First-principles data

GaTiB (P-6m2, #187)
functional: MS0
remark: doubtful: it includes the strain energy of another functional's geometry
ΔE_mix vs. P6/mmm TiB2 and P6/mmm TiGa2: 433.1 meV/atom

GaTi2B3 (Imm2, #44)
functional: r2SCAN+D3(BJ)
remark: doubtful: the cell and its end members may not have kept one structure
ΔE_mix vs. P6/mmm TiB2 and P6/mmm TiGa2: 321.1 meV/atom